1. monoclinic HfO2 (P21/c), Ag on Hf's site, charge -2, spin 1/2, about C1 symmetry: PBEsol on HSE06 geometries net spin on all the Ag atoms 0.45 electrons, net spin on all the Hf atoms 0.02 electrons, net spin on all the O atoms 0.53 electrons
2. 4H-carborundum, Ag_Si defect, 4H, q=+1, S=1, Si (h), ≈C1 symmetry: HSE06 net spin on all the Ag atoms 0.28 electrons, net spin on all the C atoms 1.59 electrons, net spin on all the Si atoms 0.13 electrons
3. diamond cubic Si (Fd-3m), Ag on Si's site, charge +1, spin 1, about Cs symmetry: PBEsol on HSE06 geometries (remark: the ground state is unsure) net spin on all the Ag atoms 0.26 electrons, net spin on all the Si atoms 1.74 electrons
4. rutile (titanium(IV) oxide), Ag_Ti defect, charge state -2, total spin 1/2, point group close to C2h: DD-PBE0 on HSE06 geometries net spin on all the Ag atoms 0.49 electrons, net spin on all the O atoms 0.45 electrons, net spin on all the Ti atoms 0.06 electrons